Simulation summary

According to r2SCAN, Ni-site Sn at the [1-10] symmetric tilt Σ3 (111) grain boundary in CsCl-type NiAl (A = 0.57 nm² per solute) (remark: not checked against measurements) has a segregation energy from a substitutional site in bulk NiAl (negative if bound) (most stable site) of -1.37 eV.